Simulation summary

With GW (G0W0@r2SCAN), we obtain for chalcopyrite ZnSnAs$_{2}$ a theoretical least direct gap of 0.68 eV, a quasiparticle weight at valence top of 0.74, a quasiparticle weight at conduction bottom of 0.75, a theoretical band gap with spin-orbit coupling of 0.58 eV and a theoretical least direct gap with spin-orbit coupling of 0.58 eV. Measurements on ZnSnAs2 (I-42d) find a band gap of 0.73 eV (chalcopyrite, at Γ) and a band gap of 0.73 eV.
With HSE, we obtain for C$_{10}$H$_{16}$Br$_{4}$Se (C2/c, monoclinic) a theoretical least direct gap of 3.86 eV and a theoretical band gap with spin-orbit coupling of 3.75 eV.
With r2SCAN+rVV10, we obtain for C$_{11}$H$_{14}$O$_{3}$ (P1, triclinic) a theoretical least direct gap of 4.71 eV.
With HSE, we obtain for Fr2NiPo2 (Immm) a theoretical least direct gap of 1.46 eV, a theoretical band gap with spin-orbit coupling of 0.56 eV and a theoretical least direct gap with spin-orbit coupling of 0.83 eV.
With HSE, we obtain for Ag3RuCl2F6 (C2/m) a theoretical least direct gap of 1.10 eV.
With HSE, we obtain for Hf$_{2}$Rh$_{2}$BiSb (Pm, monoclinic) a theoretical least direct gap of 1.35 eV, a theoretical band gap with spin-orbit coupling of 1.29 eV and a theoretical least direct gap with spin-orbit coupling of 1.29 eV.
Calculations on C$_{10}$H$_{8}$CdN$_{6}$Se$_{2}$ (P2$_{1}$/c, monoclinic) with HSE yield a theoretical least direct gap of 3.62 eV and a theoretical band gap with spin-orbit coupling of 3.57 eV.
Calculations on TlTaOBr2Cl2 (C2) with HSE yield a theoretical least direct gap of 2.79 eV, a theoretical band gap with spin-orbit coupling of 2.27 eV and a theoretical least direct gap with spin-orbit coupling of 2.65 eV.